lutetium nickel phosphide LuNiP in P6₃/mmc, r2SCAN structure
functional: HSE06 + Boltzmann transport with a constant mean free path
remark: not checked against measurements
transverse orbital magnetoresistance Δρ/ρ (averaged over three axes, with field times mean free path at 100 T nm): 0.61 %
transverse orbital magnetoresistance Δρ/ρ (averaged over three axes, with field times mean free path at 1000 T nm): 17 %
longitudinal orbital magnetoresistance Δρ/ρ (averaged over three axes, with field times mean free path at 100 T nm): 0.11 %
longitudinal orbital magnetoresistance Δρ/ρ (averaged over three axes, with field times mean free path at 1000 T nm): 3.9 %

the reaction C2H5* → CH3CH* + H* on Al/Ni-terminated NiAl(110)
functional: harmonic transition-state theory on rev-vdW-DF2
remark: this method missed its lab check on barriers
log10 of the forward rate constant in s⁻¹ (200 °C): 5.6
log10 of the forward rate constant in s⁻¹ (300 °C): 6.9
log10 of the forward rate constant in s⁻¹ (400 °C): 7.7
log10 of the backward rate constant in s⁻¹ (300 °C, per site at unit coverages): 9.2

an O vacancy near the interface of amorphous HfO2 on amorphous In2O3, 0.5 Å into the amorphous In2O3 from interface 2, total charge 0, reaction: the O vacancy + H2 → 2 H on its cations
functional: DFT-r2SCAN
remark: one path at one site in one model; not checked against measurements
reverse barrier: 0.38 eV

amorphous oxide with a metal composition of In:Ga:Zn = 4:2:3, O atom (bonded to 2 In and 1 Ga; 3.51 Å from the defect) at an O vacancy (charge 0; the missing O was bonded to 2 In and 1 Ga; nearest metals Ga at 1.6 Å, In at 1.8 Å, In at 1.9 Å, In at 3.1 Å and Ga at 3.3 Å)
functional: HSE06 on r²SCAN geometries
remark: such values missed their lab check; a learned potential made the glass
quadrupole coupling C_Q of ¹⁷O: 5.14 MHz

CoSi2 in Fm-3m, fluorite-type structure, in hydrostatic tension
functional: DFT-r2SCAN
distance between the Co-Si neighbours that the load stretches most (at 0% mean linear strain): 2.300 Å
distance between the Co-Si neighbours that the load stretches most (at 0.8% mean linear strain): 2.319 Å
distance between the Co-Si neighbours that the load stretches most (at 2% mean linear strain): 2.346 Å
distance between the Co-Si neighbours that the load stretches most (at 4% mean linear strain): 2.393 Å
distance between the Co-Si neighbours that the load stretches most (at 6% mean linear strain): 2.439 Å
distance between the Co-Si neighbours that the load stretches most (at 8% mean linear strain): 2.485 Å

Ru(PF₃)* dissociation into Ru* and PF₃* on P-precovered Ru(0001) (5.9 P/nm²), 1.02 nm² cell
functional: harmonic transition-state theory on r²SCAN+rVV10//rev-vdW-DF2
remark: the same calculation in rev-vdW-DF2 missed its lab check on clean surfaces' barriers; the surface itself rearranges; the barrier may be too low, as DFT didn't follow the whole path
log10 of the forward rate constant in s⁻¹ (200 °C): -3.9
log10 of the forward rate constant in s⁻¹ (300 °C): -0.8
log10 of the forward rate constant in s⁻¹ (400 °C): 1.4

SiHF2 adsorbed on Si-terminated NbSi2(10-12)
functional: RPBE//rev-vdW-DF2
remark: the same calculation in rev-vdW-DF2 missed its lab check
formation energy (against HF(g), SiH4(g) and H2(g)): -2.34 eV

gadolinium-doped wurtzite GaN (33.3% of cation sites), (0001) film at -3% biaxial strain, one quasi-random Ga32Gd16N48 cell
functional: DFT-PBEsol
remark: not checked against measurements
lattice constant a: 3.303 Å
lattice constant c: 5.514 Å

SiCl₂ adsorbate on the (101) surface of α-cristobalite SiO₂ with a single silanol coverage of 4.9 per nm², coverage 0.61 per nm², reacted: SiOHCl2 (with OH from the surface, on Si)
functional: rev-vdW-DF2//r²SCAN+rVV10
remark: the same calculation in r2SCAN+rVV10 missed its lab check; other products may be lower
reactive adsorption energy from the gas (negative if exothermic): -1.60 eV

gas-phase electron-impact dissociative ionization e + ScH₂(NH₂) → ScH₂⁺ + NH₂ + 2e
functional: PBE0-D3(BJ)//ωB97X-D3(BJ)
remark: not checked against measurements; a ground state's spin is unsure
thermochemical threshold energy at 0 K: 11.00 eV

gas-phase dissociation Ge(NMe2)4⁺ → Ge(NMe2)3 + NMe2⁺
functional: ωB97M-V//ωB97X-D3(BJ)
remark: not checked against measurements; a ground state's spin is unsure; the ion is taken intact, though it has a lower isomer
dissociation energy at 0 K: 4.74 eV

cleavage of the AsF–Cl bond in gas-phase AsFCl
functional: CCSD(T)//ωB97X-D3(BJ)
remark: not checked against measurements
bond dissociation energy at 0 K: 3.21 eV